Task: estimate the optB86b-vdW result for Mo substituting for Sn in Au5Sn (space group R32) (1 in 4) (remark: doubtful: it includes the strain energy of another functional's geometry).
Answer: ΔE_sub 1.84 eV

Task: estimate the GAM result for the (010) surface of Ag2Au2AsF (space group Fdd2) (3.6 Å film).
Answer: calculated minimum direct energy gap 1.431 eV

Q: What does DFT-PBEsol give for GdInNiPd₃ (space group R3m)?
A: The density of electronic states g(E) within roughly 0.4 eV on either side of the Fermi level is 0.619 states/eV per atom, the spin polarisation of the electronic states near the Fermi level is -3.35 % and the largest local spin magnetic moment μ_spin is 6.971 μ_B.

Task: estimate the DFT-HSE06 result for O₆Ra₂TaTl(110) surface (space group Fm3̄m) (slab thickness = 9.0 Å).
Answer: specific surface energy 1.05 J m-2

Q: What does HSE12 give for AlB₃N₄(112̄0) surface (space group R3m) (slab thickness = 5.4 Å)?
A: The E_vac − E_CBM is 1.69 eV.

Task: estimate the r²SCAN+D3(BJ)-ATM result for P4N6O (space group Pnnm).
Answer: mean atomic volume 13.0 Å³ per atom

Q: What does DFT-r2SCAN give for GeSi₅W₃(110) surface (space group I4mm) (slab thickness = 4.6 Å)?
A: The density of electronic states g(E) within roughly 0.2 eV on either side of the Fermi level is 0.692 states/eV per atom.

Task: estimate the rev-vdW-DF2 result for ZrW2MoS8 (space group Pmm2).
Answer: formation energy -1.05 eV per atom

Task: estimate the DFT-r2SCAN result for Ge substituting for Bi in Ba3BiO (space group Pm-3m) (1 in 8) (remark: doubtful).
Answer: ΔE_sub 0.90 eV

Task: estimate the DFT (LDA) result for a neutral Ga vacancy (site 1 of 2) in InGaN2 (space group Pc) (32-atom cell).
Answer: total magnetization of the cell 2.984 μ_B and largest local spin magnetic moment μ_spin 0.249 μ_B

Task: estimate the rSCAN result for YSc2RhAl3Si2 (space group Amm2).
Answer: density of electronic states g(E) within roughly 0.4 eV on either side of the Fermi level 0.316 states/eV per atom

Q: What does SG4 give for V4Pd (space group Fmmm)?
A: The calculated band gap is 0.00 eV.

Q: What does DFT-PBEsol give for MgP₄Si₂Zn (space group I4̄)?
A: The formation energy is -0.35 eV per atom.

Q: What does r²SCAN+SOC give for CaRhN (space group P42/mmc)?
A: The density of electronic states g(E) within roughly 0.4 eV on either side of the Fermi level is 0.395 states/eV per atom.

Task: estimate the DFT-PBEsol result for FeHf₆Ni(100) surface (space group I4/mmm) (slab thickness = 11.2 Å).
Answer: density of electronic states g(E) within roughly 0.2 eV on either side of the Fermi level 1.002 states/eV per atom

Q: What does DFT-PBEsol give for Co-site Mn (Mn(Co)) (next to 9 Co and 3 Ir) in Co₅Ir (space group P6̄2m) (substitution level 1/30) (remark: doubtful)?
A: The ΔE_sub is -0.30 eV.

Q: What does r²SCAN+SOC give for AuPt₅ (space group P4/mmm)?
A: The density of electronic states g(E) within roughly 0.2 eV on either side of the Fermi level is 1.269 states/eV per atom.

Q: What does DFT-r2SCAN give for H substituting for O (next to 4 Al) in MgAl2O4 (space group Cmcm) (1 in 40)?
A: The calculated maximum bandgap in the neighbourhood of the Fermi energy is 4.393 eV and the calculated energy separation between the highest filled and lowest empty states is 1.712 eV.

Task: estimate the DFT-r2SCAN result for a neutral Al vacancy (V(Al)) (site 2 of 5) in ordered LaGa₀.₅Al₃.₅ (space group P4̄m2) (30 atoms/cell).
Answer: average outward displacement of the defect's nearest neighbors -0.328 angstrom and largest displacement of a host atom 0.333 angstrom

Q: What does DFT (LDA) give for a neutral O vacancy (V(O)) (6-fold site) in Li₂MgO₄Ti (space group I4̄m2) (supercell size: 40 atoms, reference: pure elements) (remark: doubtful: it includes the strain energy of another functional's geometry)?
A: The formation enthalpy is 6.74 eV.

Task: estimate the DFT-PBEsol result for the (110) surface of Mg5In4Al (space group P4/mmm) (8.9 Å film).
Answer: WF 3.98 eV

Task: estimate the DFT-HSE06 result for C-site N (N(C)) (3-fold site) in ZnC₄H₄O₄ (space group C2) (substitution level 1/16).
Answer: unit-cell edge length a 7.551 angstrom, unit-cell parameter b 6.291 angstrom, unit-cell parameter c 6.393 angstrom, average bond length at the dopant site (2 nearest neighbors) 1.299 angstrom and per-atom volume change ΔV/V0 -0.648 %

Q: What does PET-OMat-S+D3(BJ) (machine-learned potential) give for AlN₆Sc₄Y (space group P3m1)?
A: The mean atomic volume is 11.2 Å³ per atom.

Q: What does DFT-r2SCAN give for a neutral Ta vacancy in Ta2Nb5 (space group I4/mmm) (35-atom cell)?
A: The density of electronic states g(E) within roughly 0.4 eV on either side of the Fermi level is 1.295 states/eV per atom.